Computed values

In5P3Sb2 (Cm) by revPBE+D3(BJ) -> computed E_LUMO − E_HOMO 0.000 eV
Al4CoRu (#166) by GGA-PBE -> density of electronic states g(E) within roughly 0.4 eV on either side of the Fermi level 0.525 states/eV per atom
NbTi3N4 (#139), (100)-oriented surface, 6.4 Å slab by PET-OMat-S (machine-learned potential) -> E_surf 0.96 J m⁻²
ReThB4 (#65), (010)-oriented surface, 14.3 Å slab by GGA-PBEsol -> density of electronic states g(E) within roughly 0.2 eV on either side of the Fermi level 0.359 states/eV per atom
alpha-quartz SiO2, (0001)-oriented surface, 5.5 Å slab by GGA-PBEsol -> E_surf 2.39 J m⁻² [experiment: SiO2 (quartz, P3121): mean surface energy 0.78 J/m² (powder)]
SrGe2 (P-3m1), (11-20) surface, 8.2 Å film by r²SCAN -> E_surf 0.67 J m⁻²
InAlSc8La2N12 (#12) by r²SCAN (remark: doubtful: the cell and its end members may not have kept one structure) -> alloy formation enthalpy from the C2/m parent compounds LaSc4InN6 and LaSc4AlN6 2.470 meV atom⁻¹
Ni2HfSi2 (#139), (100)-oriented surface, 3.8 Å slab by GGA-PBE -> E_surf 2.02 J m⁻²